{"formula": "LuTi2AlGa3", "sg": "Fmm2", "xc": "DFT-PBEsol", "near-Fermi-level density of states (DOS, window half-width ≈ 0.4 eV) [states/eV per atom]": 0.807, "G_VRH [GPa]": 68.86, "Hill-averaged Young's modulus [GPa]": 170.1, "Γ-point frequency of the computational cell's topmost phonon branch [cm-1]": 363.1, "mixing energy relative to LuTi2Ga4 and LuTi2Al4 in the I4/mmm structure [meV per atom]": -2.952, "Hill-averaged Poisson ratio": 0.235}
{"formula": "Ti2NbIn", "sg": "Cmmm", "xc": "DFT-PBEsol", "near-Fermi-level density of states (DOS, window half-width ≈ 0.4 eV) [states/eV per atom]": 1.069}
{"formula": "fcc platinum", "xc": "DFT-PBEsol", "near-Fermi-level density of states (DOS, window half-width ≈ 0.4 eV) [states/eV per atom]": 1.511, "direction-averaged Drude plasma frequency [eV]": 8.881, "ρ × λ (directional average) [10⁻¹⁶ Ω m²]": 3.457, "observed": "plasma energy 5.1 eV"}
{"formula": "RuAlO4", "sg": "P21/c", "xc": "DFT-r2SCAN", "near-Fermi-level density of states (DOS, window half-width ≈ 0.4 eV) [states/eV per atom]": 0.259, "spin polarisation of the electronic states near the Fermi level [%]": 27.85, "largest on-site spin moment [Bohr magnetons]": 1.609}
{"formula": "Ta8AlGaGe2", "sg": "P422", "case": "(001) in-plane biaxial strain of +1.2%", "xc": "TASK", "near-Fermi-level density of states (DOS, window half-width ≈ 0.4 eV) [states/eV per atom]": 0.500}
{"formula": "Cd2N2Se3S3", "sg": "P1", "xc": "TASK", "near-Fermi-level density of states (DOS, window half-width ≈ 0.4 eV) [states/eV per atom]": 0.167}
{"formula": "Ti2Nb2Ru", "sg": "R-3m", "xc": "HISS", "near-Fermi-level density of states (DOS, window half-width ≈ 0.4 eV) [states/eV per atom]": 0.719, "G_VRH [GPa]": 48.54, "Hill-averaged Young's modulus [GPa]": 133.4, "c11 [GPa]": 240.6, "c12 [GPa]": 98.77, "c13 [GPa]": 186.7}
{"formula": "Sn2MnTe4", "sg": "C2/m", "xc": "rVV10", "near-Fermi-level density of states (DOS, window half-width ≈ 0.4 eV) [states/eV per atom]": 0.478, "spin polarisation of the electronic states near the Fermi level [%]": 11.88, "largest on-site spin moment [Bohr magnetons]": 3.765}
{"formula": "CaAgAuIn", "sg": "F-43m", "xc": "DFT-HSE06", "near-Fermi-level density of states (DOS, window half-width ≈ 0.4 eV) [states/eV per atom]": 0.340, "mixing energy relative to CaAg2In and CaAu2In in the Fm-3m structure [meV per atom]": -10.88}
{"formula": "L12 Co3Al", "xc": "PBEsol+SOC", "near-Fermi-level density of states (DOS, window half-width ≈ 0.4 eV) [states/eV per atom]": 1.499, "largest on-site spin moment [Bohr magnetons]": 1.320, "maximum absolute site-resolved orbital moment m_orb [Bohr magnetons]": 0.105}
{"formula": "La2Ni3PdAs4", "sg": "C222", "xc": "optB88-vdW", "near-Fermi-level density of states (DOS, window half-width ≈ 0.4 eV) [states/eV per atom]": 0.521}
{"formula": "ZrNb2TaS8", "sg": "P3m1", "xc": "r²SCAN+D3(BJ)", "remark": "doubtful: two programs disagree under rVV10", "near-Fermi-level density of states (DOS, window half-width ≈ 0.4 eV) [states/eV per atom]": 0.533}
{"formula": "NiAs-type IrSn", "sg": "P63/mmc", "xc": "HSE12s", "near-Fermi-level density of states (DOS, window half-width ≈ 0.4 eV) [states/eV per atom]": 0.315}
{"formula": "LaCuIn3", "sg": "Fmm2", "xc": "BEEF-vdW", "near-Fermi-level density of states (DOS, window half-width ≈ 0.4 eV) [states/eV per atom]": 0.420}
{"formula": "ScNi3B2", "sg": "P6/mmm", "xc": "optB88-vdW", "near-Fermi-level density of states (DOS, window half-width ≈ 0.4 eV) [states/eV per atom]": 0.687}
{"formula": "Zr2Pt2S2Te3Se3", "sg": "Cm", "xc": "DFT-r2SCAN", "near-Fermi-level density of states (DOS, window half-width ≈ 0.4 eV) [states/eV per atom]": 0.196}
{"formula": "Sn2S3 (ditin trisulfide)", "sg": "C2/m", "xc": "BEEF-vdW", "near-Fermi-level density of states (DOS, window half-width ≈ 0.4 eV) [states/eV per atom]": 0.429, "Γ-point frequency of the computational cell's topmost phonon branch [cm-1]": 276.4}
{"formula": "Hf3Rh6Zn2Ga", "sg": "Immm", "case": "at 5 GPa", "xc": "DFT-HSE06", "near-Fermi-level density of states (DOS, window half-width ≈ 0.4 eV) [states/eV per atom]": 0.324}
{"formula": "TaNbCo4B4", "sg": "Cmmm", "xc": "DFT-r2SCAN", "near-Fermi-level density of states (DOS, window half-width ≈ 0.4 eV) [states/eV per atom]": 0.525, "Γ-point frequency of the computational cell's topmost phonon branch [cm-1]": 648.8, "mixing energy relative to NbCo2B2 and TaCo2B2 in the I4/mmm structure [meV per atom]": -0.390}
{"formula": "TaSn", "sg": "I4/mmm", "xc": "r²SCAN+SOC", "near-Fermi-level density of states (DOS, window half-width ≈ 0.4 eV) [states/eV per atom]": 0.614}
{"formula": "Rb2AuBr3Cl", "sg": "Amm2", "xc": "DFT-r2SCAN", "near-Fermi-level density of states (DOS, window half-width ≈ 0.4 eV) [states/eV per atom]": 0.334}
{"formula": "Ti2WC2", "sg": "Cm", "xc": "DFT-HSE06", "near-Fermi-level density of states (DOS, window half-width ≈ 0.4 eV) [states/eV per atom]": 0.183}
{"formula": "Ca2Ag3In", "sg": "Cm", "xc": "DFT-PBEsol", "near-Fermi-level density of states (DOS, window half-width ≈ 0.4 eV) [states/eV per atom]": 0.522, "Γ-point frequency of the computational cell's topmost phonon branch [cm-1]": 190.4}
{"formula": "Mg3Y6CuNi2", "sg": "Cmmm", "xc": "DFT-r2SCAN", "near-Fermi-level density of states (DOS, window half-width ≈ 0.4 eV) [states/eV per atom]": 0.693, "Γ-point frequency of the computational cell's topmost phonon branch [cm-1]": 220.2, "mixing energy relative to MgY2Cu and MgY2Ni in the P4/mmm structure [meV per atom]": -3.708}